Simulation summary

crystal & symmetry & case & functional & remark & result \\
\hline
the reaction chd* → cyclo[CH2CHCHCHCHCH]* + H* on Ir(111) precovered with 3.1 acac per nm² & - & 1.61 nm² cell, acac: acetylacetonate, chd: 1,3-cyclohexadiene & RPBE//rev-vdW-DF2 & the layer has a lower arrangement that the search missed; the layer rearranges into a higher form than its reference, and a lower one may exist; the search may have missed a lower arrangement of the layer & energy of the transition state relative to the gas-phase reactant 3.12 eV \\
amorphous HfO2 with 6.7 OH per nm² & - & F atom (bonded to C) of intact adsorbed CF2, coverage 0.84 per nm² & PBEsol ΔSCF on r²SCAN+rVV10 geometries & not checked against measurements; one small patch, and a learned potential made the glass; partly dissociated, with a bond stretched by over 18%; at best metastable, as a reacted form is lower; a bond of the surface opens & core-level F 1s binding-energy shift (relative to F bonded to C in gaseous CF2) -4.80 eV \\
a regular As-As bond with added 2 H near the interface of Al2O3 on As-terminated In0.5Ga0.5As(001) & - & 1.2 Å into the In0.5Ga0.5As from interface 2, the lower As-terminated (001) face of In0.5Ga0.5As against Al2O3 & DFT-HSE06 & one site in one model; one charge is only metastable; this method missed its lab check & transition level above valence band of In0.5Ga0.5As (+1/0) -0.52 eV \\
zinc-blende AsGa & - & Va$_{\mathrm{As}}$-H$_{\mathrm{i}}$ associate, magnetic moment 0 μB in charge state 0 and 1 μB in charge state -1, metastable configuration in charge states 0 and -1 & r²SCAN + one-dimensional multiphonon theory with HSE06 coupling & one charge is never the lowest (negative U); the carrier changes its orbital on the way; such values missed their lab check badly, and real capture can be far faster & direct multiphonon capture cross-section at 300 K (electron capture at charge 0) 5.8e-17 cm² \\
CdSe & P6$_{3}$mc & Hg replacing Cd at the I$_{2}$ fault, (0001) plane,, q = 0 & r²SCAN (VASP) & - & Bader charge of Hg (on the site nearest the fault plane) 0.4 e; shortest Hg-Se distance (on the site nearest the fault plane) 2.680 Å; displacement of Hg off its site (on the site nearest the fault plane) 0.01 Å; Bader charge of Hg (far from the fault) 0.4 e; shortest Hg-Se distance (far from the fault) 2.677 Å; displacement of Hg off its site (far from the fault) 0.02 Å \\
the reaction N2H4* → 2 NH2* on Rh(100) & - & - & rev-vdW-DF2 & this method missed its lab check & activation barrier from the adsorbed reactant 0.42 eV; energy of the transition state relative to the gas-phase reactant -1.26 eV \\
amorphous InGaZnO_x (In/Ga/Zn molar ratio 5/1/3) & - & Zn atom (bonded to 5 O; to 4 O without the defect; 2.56 Å from the defect) at interstitial H (charge -1; as a hydroxyl; nearest metals Zn at 2.6 Å, Zn at 2.6 Å, In at 2.6 Å, In at 2.6 Å and Ga at 2.7 Å) & LAK on r²SCAN geometries & such values missed their lab check; a learned potential made the glass; metals trap two of the electrons, and in HSE06 such forms are almost never as stable as charge +1; includes a lasting rearrangement of the glass & quadrupole coupling C_Q of ⁶⁷Zn 12.0 MHz \\
4H-SiC(000-1) slab whose top C atoms each carry one H, after adsorbing 2.0 O per nm² & - & reaction O(g) → O(surface), 0.98 nm^2 surface supercell & r²SCAN+rVV10 & this method missed its lab check on metals; a rebuilt layer, which a real surface needn't reach; on the hexagonally stacked one of this polytype's two terraces & mean reaction energy (from zero up to this coverage) -4.95 eV \\
amorphous In-Zn oxide (In:Zn = 1:2) & - & Zn atom (bonded to 4 O; 3.30 Å from the defect) at interstitial H (charge -1; as H on metal; nearest metals Zn at 1.6 Å, Zn at 1.8 Å, Zn at 2.5 Å, In at 2.9 Å and Zn at 3.3 Å) & DFT-r2SCAN & such values missed their lab check; a learned potential made the glass; usually not the lowest form at this charge & quadrupole coupling C_Q of ⁶⁷Zn -13.2 MHz; field-gradient asymmetry η 0.15 \\
gas-phase ligand exchange Co(acac)2 + AlH(CH3)2 → CoH(acac) + Al(acac)(CH3)2 & - & acac: acetylacetonate & PW6B95-D3(BJ)//ωB97X-D3(BJ) & not checked against measurements & transition-state enthalpy at 298 K (relative to the separated reactants, quartet path, step 1 of 2) -86.8 kJ/mol \\
transition state in the aqueous oxidation of the Si-Si bond of SiH2-Si on an edge of a ten-atom cage cut from silicon and capped with H, as on a (100) face (a cluster model of silicon) by H2SO5 & - & 3 further explicit waters, etchant at 1 mol/L, its parts already together, one-step oxidation; at this point: 2 Si-O bonds form, Si-Si breaks, O-O breaks and 2 H transfers & ωB97M-V/SMD//B3LYP-D4 & - & Si-Si Wiberg bond order (bond to the leaving group) 0.77; intrinsic atomic orbital charge on the central Si 0.55 e; intrinsic atomic orbital charge on the leaving Si 0.01 e; Si-O Wiberg bond order (forming bond) 0.41 \\
SiO$_{2}$/relaxed Si$_{0.5}$Ge$_{0.5}$(001) & - & O atom (bonded to 2 Si at 1.61 to 1.65 Å with an angle of 134°; 3.4 Å from the defect's centre; 1.3 Å into the amorphous SiO2 from the interface) at a Ge dangling bond (backed by two Si and one Ge) (charge -1; 0.7 Å into the Si0.5Ge0.5 from the interface) in a stack & PBEsol ΔSCF on HSE06 geometries & atoms' shifts narrowly missed their lab check; one small model of the interface; the alloy is an ordered stand-in & core-level O 1s binding-energy shift (relative to the same atom without the defect) -0.67 eV; initial-state part of the O 1s shift (relative to the same atom without the defect) -0.59 eV; final-state (screening) part of the O 1s shift (relative to the same atom without the defect) -0.08 eV \\
LiO$_{3}$Ta(10-11) surface & R3c & LiNbO$_{3}$-type, slab thickness 16.9 Å, relaxation in 1×1 periodicity, corrugated cleavage interlocking by 0.60 Å, O outermost on each face, O lying 0.15 Å under the outermost atom of one face & DFT-r2SCAN & may depend on the slab's thickness; the slab may have begun to change phase, so it may depend on the thickness & outward displacement from the bulk site 0.12 Å; lateral displacement from the bulk site 0.59 Å; Bader charge -1.24 e; shortest O-Li distance 1.793 Å \\
O$_{4}$SiZr & I4$_{1}$/amd & Al$_{\mathrm{Si}}$-N$_{\mathrm{O}}$ associate, charge +3, spin 1/2, about C1 symmetry, nucleus: Al with 4 O at 1.70 to 1.81 Å, part of the defect, 2.94 Å from the atom with the most spin & DFT-HSE06 & - & quadrupole coupling eQVzz/h of ²⁷Al -13.4 MHz; field-gradient asymmetry η 0.65; net spin on the atom (in its Voronoi cell) 0.000 electrons \\
(0001)-oriented α-Al$_{2}$O$_{3}$ with a hydroxylated surface (15.3 bridging OH sites/nm²) & - & band of the bend of OH bonded to two Al (the highest in wavenumber of 3 such; 2 modes per cell) at the reacting site after the step O-H* + (O)2HfCl2* → (O)3HfCl* + HCl (earlier: HfCl4 binds at O-H and loses Cl as HCl, then the grafted group loses Cl as HCl to another O-H), supercell cross-section 1.4 nm² & DFT-PBEsol & such values missed their lab check in r2SCAN+rVV10; the product may have lower forms & harmonic wavenumber (intensity-weighted mean) 1051 cm-1 \\
zinc-blende GaP & - & N$_{\mathrm{P}}$-H$_{\mathrm{i}}$ associate, charge 0, spin 1/2, about C3v symmetry, nucleus: P with 4 Ga at 2.33 to 2.36 Å, 2.33 Å from the atom with the most spin, mean of 3 alike & r²SCAN on HSE06 geometries & - & net spin on the atom (in its Voronoi cell) 0.050 electrons \\
Si on Hf's site near the interface of monoclinic HfO2(001) on amorphous SiO2 & - & 0.4 Å into the monoclinic HfO2 from interface 2, at a site bonded to 7 O, Fermi level at the VBM of monoclinic HfO2, against Si and hcp Hf & HISS & one site in one model; includes a wider rearrangement of the stack; a hybrid's energy for a metal is a doubtful reference; not checked against measurements & formation energy (charge +1) 1.45 eV; formation energy (charge -1) 9.09 eV \\
reaction between H$_{2}$O$_{2}$ and In(OH)$_{2}$(OInF$_{2}$(H$_{2}$O))(H$_{2}$O) in water yielding InF$_{2}$(OOH)(H$_{2}$O) and In(OH)$_{3}$(H$_{2}$O) & - & 1 M in pure H2O, no dissociation, no explicit solvent waters & ωB97M-V/C-PCM//B3LYP-D4 & checked against only a few measurements & Gibbs energy of reaction at 25 °C 61.3 kJ/mol \\
GaN(0001) with three Cl for every four top Ga atoms & - & recoil ejection of N from the surface, outward normal impulse on the nitrogen atom, bound to the surface via 4 gallium neighbors and recessed 2.76 Å from the highest atom, recoil energy 12.44 eV, one trajectory in a 1.05 nm² cell at 0 K & r²SCAN molecular dynamics & - & gain in potential energy (at 4.2 fs) 1.42 eV; gain in potential energy (at 8.77 fs) 3.60 eV; gain in potential energy (at 13.06 fs) 5.56 eV; gain in potential energy (at 19.04 fs) 7.34 eV; gain in potential energy (at 26.53 fs) 8.61 eV; gain in potential energy (at 36.09 fs) 9.17 eV \\
amorphous InGaZnO_x (In/Ga/Zn molar ratio 4/1/1) & - & O atom (bonded to 1 In and 2 Zn at 1.91 to 2.12 Å), no defects, quench #6 & HSE06 on r²SCAN geometries & such values missed their lab check; a learned potential made the glass & quadrupole coupling C_Q of ¹⁷O 5.41 MHz \\
hydroxylated (101) face of α-cristobalite SiO$_{2}$ with 4.9 OH nm⁻² present as single silanols & - & band of the free O-H stretch of hydrogen-bonded OH2 bonded to La (one mode per cell) at the reacting site after the step La-O-H* + Hf(NMe2)4 → La-O-Hf(NMe2)3* + HNMe2 (earlier: LaCp3 binds at O-H and loses Cp as CpH, then H2O replaces the grafted group's Cp with OH, releasing CpH (twice)), supercell cross-section 1.6 nm² & r²SCAN+rVV10 & such values missed their lab check in r2SCAN+rVV10; other bonds also changed, which the equation doesn't show; the product may have lower forms & harmonic wavenumber 3842 cm-1; harmonic wavenumber with D in place of H 2799 cm-1 \\
SiF$_{3}$N(CH$_{3}$)$_{2}$(ads) → SiF$_{2}$N(CH$_{3}$)$_{2}$(ads) + F(ads) on tetragonal MoSi$_{2}$(110) (Mo/Si termination) & - & - & harmonic transition-state theory on r²SCAN+rVV10//rev-vdW-DF2 & the same calculation in rev-vdW-DF2 missed its lab check on barriers; DFT didn't follow the whole path & log10 of the reaction probability per collision from the gas (300 °C) -2.7 \\
clean MgO(100) & - & reaction NH3 → NH2* + H* (dissociative adsorption), periodic surface cell, 1.41 nm² & r²SCAN+rVV10 & the saddle covers only part of the step; the saddle may be that of another motion & Bader charge of the reacting Mg atom at the transition state 1.75 e; Bader charge of the reacting O atom at the transition state -1.72 e; Bader charge of the reacting N atom at the transition state -1.16 e; Bader charge of the reacting H atom at the transition state 0.38 e \\
ferroelectric orthorhombic HfO$_{2}$ (space group Pca21) with 1.56% of the anion sites occupied by S & - & Hf$_{32}$O$_{63}$S cell at zero stress, coherent polarization reversal in which polar layers become spacers and vice versa & DFT-PBEsol & not checked against measurements & switching barrier 82.9 meV per formula unit; energy of the reversed state relative to the start, with the dopants left in place 21.1 meV per formula unit; spontaneous polarization (half the charge switched along c) 53.9 μC/cm² \\
amorphous Ga-Zn oxide (Ga:Zn = 1:1) & - & Zn atom (bonded to 4 O; 2.50 Å from the defect) at interstitial H (charge -1; as a hydroxyl; nearest metals Zn at 2.4 Å, Zn at 2.5 Å, Ga at 2.6 Å, Ga at 2.8 Å and Zn at 3.0 Å) & LAK on r²SCAN geometries & such values missed their lab check; a learned potential made the glass; metals trap two of the electrons; includes a lasting rearrangement of the glass & quadrupole coupling C_Q of ⁶⁷Zn 34.3 MHz \\
GaSb (space group F-43m) doped with 5.5×10²⁰ cm⁻³ C occupying 3.12% of the Sb sublattice & - & periodic doping, neutral charge state, lattice vectors held at pristine r2SCAN+rVV10 values, SOC off & TASK on r²SCAN geometries & not checked against measurements & shift of the valence band edge on doping (aligned at the host's cores) 0.013 eV; spectral weight kept by the valence band edge 96 %; share of the valence band edge on C 1.1 % \\
GeF$_{4}$ + NH$_{3}$ dissociation channel of the isolated GeF$_{4}$(NH$_{3}$) molecule & - & - & CCSD(T)//ωB97X-D3(BJ) & not checked against measurements & bond dissociation energy at 0 K 0.67 eV \\
bare (0001) β-Si$_{3}$N$_{4}$ & - & surface Si atom (bonded to 3 N, and to C of the adsorbate; 0.2 Å below the adsorbate-free surface's top heavy atom; one of 2 alike) beside reacted Pt(MeCp)Me3 (split into C9H15Pt (on N and Si) and H (on N)), surface concentration Γ = 0.67 nm⁻² & HSE06 ΔSCF on r²SCAN+rVV10 geometries & its lab check passed, but had no case like this; the surface is metastable, as it has a lower form; other products may be lower & core-level Si 2p3/2 binding energy (from the vacuum level of the adsorbate-free surface, calibrated to one measured line) 107.12 eV; core-level Si 2p3/2 binding-energy shift (relative to the substrate's own line) 0.31 eV \\
amorphous InGaZnO_x (In/Ga/Zn molar ratio 1/1/2) & - & In atom (bonded to 6 O; 3.65 Å from the defect) at an O vacancy holding one H (charge -1; as H on metal; the missing O was bonded to 1 In, 1 Ga and 2 Zn; nearest metals In at 1.7 Å, Zn at 2.1 Å, Zn at 2.2 Å, Ga at 2.6 Å and Ga at 3.5 Å) & DFT-r2SCAN & not checked against measurements; a learned potential made the glass; metals trap two of the electrons, and in HSE06 such forms are almost never as stable as charge +1; without the cell's charged background, about 0.2 eV higher per unit of positive charge; with the core hole its sign may differ & initial-state In 1s binding-energy shift (relative to its element's mean in the defect-free film) -0.26 eV; initial-state In 1s binding-energy shift (relative to the same atom without the defect) -0.01 eV \\
amorphous organosilicate dielectric (SiCOH) containing one -CH3 group per silicon atom (simulated as Si$_{22}$C$_{22}$O$_{33}$H$_{66}$) & - & reaction Si-CH3 + CH3OH → Si-OCH3 + CH4 of one molecule with one Si-CH3 bond, at one 1.84 Å Si–C linkage selected for a low-energy saddle point, target Si bonded to 3 O and 1 C, leaving C to 3 H and 1 Si, with Si–C–X angles of 111°, 111° and 112° & r²SCAN+rVV10 & barely checked against measurements; the glass is a bond-switching model; probably about 0.2 eV too low, to judge by coupled cluster on molecules & transition-state energy (relative to the free gas and the empty glass) 1.47 eV; activation barrier (from the molecule's lowest state beside the bond) 2.04 eV \\
hydroxylated monoclinic ZrO$_{2}$(001) surface (7.5 bridging OH/nm²) & - & surface O atom (bonded to 2 Zr, and to Hf of the adsorbate; 0.7 Å below the adsorbate-free surface's top heavy atom; one of 2 alike) beside the adsorbed product of the step O-Hf(NMe2)3* + H2O → O-Hf(NMe2)2(OH)* + HNMe2 (earlier: Hf(NMe2)4 binds at O-H and loses NMe2 as HNMe2), surface concentration Γ = 0.93 nm⁻² & r²SCAN+rVV10 & the product may have lower forms & shortest bond length O-Zr 2.04 Å; longest bond length O-Zr 2.17 Å; bond length O-Hf (to the adsorbate) 2.17 Å \\
Ti(N(CH3)2)2Cl2 adsorbed on Si/Ti-terminated Ti5Si3(0001) & - & - & detailed balance with unit sticking on rev-vdW-DF2 & this method missed its lab check on binding energies & log10 of the desorption rate constant in s⁻¹ (200 °C) -14.3; log10 of the desorption rate constant in s⁻¹ (300 °C) -8.2; log10 of the desorption rate constant in s⁻¹ (400 °C) -3.9 \\